D022 VPt3 (space group I4/mmm)
functional: optB88-vdW
DOS within ~0.4 eV of EF: 0.915 states/eV per atom
near-EF spin polarization: 23.26 %
largest on-site spin moment: 0.653 μ_B
observed: VPt3 (phase not stated): ordered moment = 1 μB (for V, 1.7 K, atomically ordered)

Sr2PbSnO6 (space group P21/c)
functional: PBEsol+D3(BJ)
remark: doubtful: it includes the strain energy of another functional's geometry
heat of formation: -2.21 eV atom⁻¹

AlSb (aluminum antimonide) (space group P4_2/mnm), (1 0 0) surface plane, d_slab = 7.5 Å
functional: PBEsol
⟨dNN⟩: 2.712 Å
geometric slab thickness excluding atomic radii: 3.864 Å
minimum atomic pair distance r_min: 2.712 Å

Cs2Li3Br5 (space group C2/m), Se on the Br site (4-fold site), 1 out of 15
functional: PBEsol
substitution energy: 2.79 eV

Ca2YAu3 (space group Cmmm)
functional: PET-OMAD-S (machine-learned potential)
heat of formation: -0.79 eV atom⁻¹

MgPt6Pd (space group Fm-3m), Li on the Mg site, 1 out of 4
functional: r2SCAN+SOC
DOS within ~0.4 eV of EF: 0.940 states/eV per atom

TlSbF6 (thallium hexafluoroantimonate) (space group C2/m), (1 0 0) surface plane, d_slab = 15.3 Å
functional: HSE06
valence band maximum below the vacuum level: 9.25 eV

Hg3SSeTe (space group Imm2), neutral Se-on-Te antisite, 30-atom supercell
functional: r2SCAN
calculated energy separation between the highest filled and lowest empty states: 0.000 eV

Cu2Ni3Ge2 (space group R-3m)
functional: LDA
average volume per atom: 11.6 Å3/atom

Nb2CrRu (space group P4/mmm)
functional: r2SCAN
unit cell dimension a: 3.113 Å
c lattice constant: 6.266 Å
ρ_calc: 9.269 g/cm3
⟨dNN⟩: 2.684 Å
minimum atomic pair distance r_min: 2.665 Å

Lu8O8H3F5 (space group R3m)
functional: r2SCAN+rVV10
electron effective mass m*: 1.66 m0

TeSeF (space group P-1), atomically thin sheet, layer number N = 1
functional: rVV10
cleaving energy: 0.42 J m-2

Y2BiSbO8 (space group Cmmm), (0 1 0) surface plane, d_slab = 10.8 Å
functional: mTASK
valence band maximum below the vacuum level: 6.95 eV

CaPt3Si (space group I4mm), (100) surface, 8.0 Å film
functional: HSE03
remark: doubtful
DOS within ~0.2 eV of EF: 0.340 states/eV per atom

GeSiO4 (space group I4_1md), neutral H in an interstitial position, 48-atom supercell, referenced to the pure elements
functional: r2SCAN
formation enthalpy: 3.61 eV

PdSe6I2 (space group P-1), atomically thin sheet, 3-layer
functional: HSE03
calculated direct gap Eg,dir: 1.588 eV

Al4AsSb3 (space group P3m1)
functional: HSEsol
calculated direct gap Eg,dir: 0.924 eV

Ba2Pd4Sn3Bi (space group C222), Pb on the Sn site (5-fold site), 1 out of 9
functional: mBEEF
remark: doubtful: it includes the strain energy of another functional's geometry
substitution energy: 0.45 eV

CoPSe (space group P213)
functional: r2SCAN+rVV10
average volume per atom: 14.4 Å3/atom

Ta2Al3 (space group Fdd2), (1 0 0) surface plane, d_slab = 6.8 Å
functional: HSE06
DOS within ~0.2 eV of EF: 0.375 states/eV per atom

BaLaNO (space group Pca2_1), (1 0 0) surface plane, d_slab = 7.4 Å
functional: PBEsol
valence band maximum below the vacuum level: 2.06 eV

Ba3Nb2O7 (space group I4/mmm)
functional: HSE06
DOS within ~0.4 eV of EF: 0.204 states/eV per atom

HfCoAs (space group Pnma), neutral H interstitial, 24-atom cell
functional: r2SCAN
displacement d_max of the most displaced host atom: 0.073 Å

AgCu5 (space group Amm2), (1 1 0) surface plane, d_slab = 4.4 Å
functional: HSE06
DOS within ~0.2 eV of EF: 0.219 states/eV per atom